Within GW (G₀W₀@r2SCAN), the zinc beryllium selenide ZnBeSe$_2$ in I$\bar{4}$2d is found to have a computed band gap of 4.08 eV.